With r²SCAN+U, we obtain for Ca2MgFe(CO3)4 [P-1] (temp. 300 K) a median mean free path Λ of thermal energy carriers of 15 nm, a thermal-conductivity-weighted median phonon group velocity of 3.6 km s⁻¹ and a median phonon scattering time for heat-carrying modes of 3.6 ps.